Task: estimate the r2SCAN meta-GGA result for the (100) surface of Au2AgIn (I-4m2) (6.1 Å film).
Answer: specific surface energy 0.93 J/m2

Q: What does DFT-LDA give for the (110) Al1 Ta1 Ti1 W1 surface (P4mm) (t_film = 11.5 Å) (remark: doubtful: it includes the strain energy of another functional's geometry)?
A: The specific surface energy is 2.56 J/m2.

Task: estimate the MACE-MPA-0 (machine-learned potential) result for the (110) surface of Nb5WMn4 (P4/mmm) (8.7 Å film).
Answer: specific surface energy 2.14 J/m2

Task: estimate the PET-MAD-S 1.6 (machine-learned potential) result for the (111) Ir1 Rh3 surface (Pm-3m) (t_film = 8.8 Å).
Answer: specific surface energy 2.34 J/m2

Q: What does r2SCAN meta-GGA give for the (101) Al3 Fe2 Mn1 surface (P4/mmm) (t_film = 10.8 Å)?
A: The specific surface energy is 1.89 J/m2.

Task: estimate the PET-OMat-S (machine-learned potential) result for the (101) Ba4 Ca5 Sr4 surface (I4/m) (t_film = 11.0 Å).
Answer: specific surface energy 0.36 J/m2

Task: estimate the rev-vdW-DF2 result for the (11-20) Al2 Sc1 Si2 surface (P-3m1) (t_film = 10.3 Å) (remark: doubtful: it includes the strain energy of another functional's geometry).
Answer: specific surface energy 1.23 J/m2

Task: estimate the r²SCAN+SOC result for the (001) surface of Rh5In6 (Immm) (6.8 Å film) (remark: doubtful: it includes the strain energy of another functional's geometry).
Answer: specific surface energy 1.13 J/m2

Task: estimate the r2SCAN meta-GGA result for the (010) surface of MgCdTe2 (C2/m) (6.3 Å film).
Answer: specific surface energy 0.57 J/m2

Q: What does HSE12s give for the (100) Cd5 S1 Te4 surface (I-4m2) (t_film = 6.8 Å) (remark: doubtful: it includes the strain energy of another functional's geometry)?
A: The specific surface energy is 0.29 J/m2.

Task: estimate the DFT-LDA result for the (110) surface of Sc5AuCu4 (P4/mmm) (9.2 Å film) (remark: doubtful: it includes the strain energy of another functional's geometry).
Answer: specific surface energy 1.46 J/m2

Task: estimate the GGA-PBEsol result for the (100) Al2 Ca3 Si2 surface (Immm) (t_film = 10.2 Å).
Answer: specific surface energy 1.23 J/m2

Task: estimate the vdW-DF-cx result for a (001) slab of niobium dioxide (NbO₂) (P2₁/c) (t_film = 5.1 Å) (remark: doubtful: it includes the strain energy of another functional's geometry).
Answer: specific surface energy 1.17 J/m2

Q: What does HSE12s give for the (010) Ga1 In2 P2 Sb1 surface (Cm) (t_film = 4.2 Å) (remark: doubtful: it includes the strain energy of another functional's geometry)?
A: The specific surface energy is 0.45 J/m2.

Q: What does r²SCAN+SOC give for the (10-10) Al3 Au2 Hf3 Ir1 surface (P-62m) (t_film = 11.6 Å) (remark: doubtful: it includes the strain energy of another functional's geometry)?
A: The specific surface energy is 2.04 J/m2.

Task: estimate the r2SCAN meta-GGA result for the (11-20) I2 K1 Tl1 surface (R-3m) (t_film = 12.3 Å).
Answer: specific surface energy 0.18 J/m2